DFT results

According to DFT (PBEsol), tetragonal MgHfO3 (magnesium hafnate) [P4mm] (remark: without LO-TO splitting) has a top zone-centre optical mode of 654 cm-1.
According to SevenNet-0 (machine-learned potential), rhombohedral Ac2SH4 [R-3m] (remark: without LO-TO splitting) has a top zone-centre optical mode of 988 cm-1.
At the PET-MAD-S 1.6 (machine-learned potential) level, tetragonal LaSr3Pd [I4mm] (remark: without LO-TO splitting) shows a top zone-centre optical mode of 146 cm-1.
At the PET-OMat-S (machine-learned potential) level, orthorhombic LaScPtPdZn4 [Amm2] (remark: without LO-TO splitting) shows a top zone-centre optical mode of 194 cm-1.
According to PET-OMat-S (machine-learned potential), tetragonal MoNi2Ga [P4/mmm] (remark: without LO-TO splitting) has a top zone-centre optical mode of 234 cm-1.
According to SevenNet-0 (machine-learned potential), rhombohedral In2Ga2NSb3 [R-3m] (remark: without LO-TO splitting) has a top zone-centre optical mode of 134 cm-1.
At the DFT (PBEsol) level, Hf3Zr3CoSb2 [P-62m] (remark: without LO-TO splitting) shows a top zone-centre optical mode of 212 cm-1.
According to DFT (PBEsol), Nb2CoSb [P21/m] (remark: without LO-TO splitting) has a top zone-centre optical mode of 255 cm-1.
At the MACE-MPA-0 (machine-learned potential) level, orthorhombic Sr2RuPdZn [Imm2] (remark: without LO-TO splitting) shows a top zone-centre optical mode of 183 cm-1.
At the Stillinger-Weber (force field) level, Cd3Hg4STe6 [R3m] (remark: without LO-TO splitting) shows a top zone-centre optical mode of 326 cm-1.
According to SevenNet-l3i5 (machine-learned potential), Ca4Ag3Ge [R-3m] (remark: without LO-TO splitting) has a top zone-centre optical mode of 172 cm-1.
According to DFT (PBEsol), hexagonal Hg3S2Te [P63mc] (remark: without LO-TO splitting) has a top zone-centre optical mode of 267 cm-1.
At the PET-OMat-S (machine-learned potential) level, monoclinic Nb3RhCo4Ir4 [P2/m] (remark: without LO-TO splitting) shows a top zone-centre optical mode of 237 cm-1.
According to rigid-ion Morse (force field), orthorhombic Ca2ZnO3 [Immm] (remark: without LO-TO splitting) has a top zone-centre optical mode of 556 cm-1.
According to DFT (PBEsol), orthorhombic HgBe2SeTe2 [C222] (remark: without LO-TO splitting) has a top zone-centre optical mode of 464 cm-1.
At the MACE-MPA-0 (machine-learned potential) level, orthorhombic Ti4IrNiAl6 [Imm2] (remark: without LO-TO splitting) shows a top zone-centre optical mode of 340 cm-1.